(1 1 0) wolframite-type magnesium tungsten oxide surface in No. 13, top layer 2 O, then MgW, from the bulk band edges
functional: r2SCAN
electron affinity: 3.88 eV

Ba4RhSe in No. 12
functional: r²SCAN+rVV10
calculated energy band gap: 0.00 eV

CrVO4-type InPO4 in Cmcm, interstitial In
functional: r²SCAN with HSE06 band edges
remark: further charges may be stable
FWHM at 300 K of the luminescence from hole capture by a centre of charge +1: 0.72 eV

HgP2 in No. 33, C_P defect, 4a (0.01, 0.73, 0.15)
functional: r²SCAN with HSE06 band edges
(+1/-1) CTL above the VBM: 0.23 eV
(+1/-1) CTL below the CBM: 1.69 eV